Simulation summary

crystal  space group  system  theory  average outward displacement of the defect's nearest neighbors [Å]  maximum host-atom displacement [Å]
ordered In0.5Ga0.5P0.375As0.625  Pm, #6  neutral Ga-site vacancy (V_Ga) (site 3 of 4), 32-atom host supercell  r2SCAN meta-GGA  -0.124  0.343
SrNi2Sb2  P4/nmm, #129  neutral Sr-site vacancy (V_Sr), 30-atom host supercell  r2SCAN meta-GGA  -0.017  0.062
Mn2FeGaC  P4/mmm, #123  neutral Fe-site vacancy (V_Fe), 30-atom host supercell  r2SCAN meta-GGA  -0.148  0.148
NbWRuCo5  Pmm2, #25  neutral W on the Ru site (W_Ru), 32-atom host supercell  r2SCAN meta-GGA  0.017  0.063
MgZrPdAg  F-43m, #216  neutral Ag on the Zr site (Ag_Zr), 32-atom host supercell  r2SCAN meta-GGA  0.022  0.104
Zr6MnIn2  P-62m  neutral Mn-on-In antisite, 27-atom cell  r2SCAN meta-GGA  -0.141  0.377
TiBr2I  Amm2, #38  neutral Br-site vacancy (V_Br) (site 2 of 3), 32-atom host supercell  r2SCAN+D3(BJ)  0.496  0.537
SnGe14Si  P3m1  neutral Ge vacancy (site 3 of 14), 64-atom cell  r2SCAN meta-GGA  -0.312  0.426
Cd3Zn3SSe5  P3m1, #156  neutral Se-site vacancy (V_Se) (site 3 of 5), 36-atom host supercell  r2SCAN meta-GGA  -0.351  0.593
Na2AgPbCl6  R3, #146  neutral Cl-site vacancy (V_Cl) (site 2 of 2), 30-atom host supercell  r2SCAN meta-GGA  0.130  0.431
Hf4NO  P-1, #2  neutral Hf-site vacancy (V_Hf) (next to 1 N and 2 O), 36-atom host supercell  r2SCAN meta-GGA  0.050  0.113
VCrIr6  P-6m2, #187  neutral Ir-site vacancy (v_Ir) (site 1 of 2), 24-atom host supercell  r2SCAN meta-GGA  -0.030  0.051